Simulation summary

Calculations on RuCoIr6 (P4/mmm) (at 10 GPa) with r2SCAN yield a lattice constant a of 3.769 Å, a lattice constant c of 7.539 Å, a density of 20.37 g/cm³, a mean distance to the nearest neighbour of 2.656 Å, a shortest distance from Co to its first shell of neighbours of 2.653 Å and a longest distance from Co to its first shell of neighbours of 2.665 Å. Calculations on ordered Ba0.25Sr0.75ZrO3 (P-42m) (+0.5% biaxial strain in the (001) plane) with r2SCAN yield a lattice constant a of 5.848 Å, a lattice constant c of 8.364 Å, a density of 5.556 g/cm³, a mean distance to the nearest neighbour of 2.211 Å, a shortest distance from Zr to its first shell of neighbours of 2.075 Å and a longest distance from Zr to its first shell of neighbours of 2.109 Å.